Calculated properties

When cubic IrFeTi₂ (space group No. 225) is calculated with PBEsol, the average DOS within approximately ±0.2 eV of the Fermi level is 0.659 states/eV per atom, the ⟨vF⟩ is 3.671 10⁵ m/s, the spin polarization near EF is 55.77 % and the max. atomic spin moment ms is 1.141 Bohr magnetons.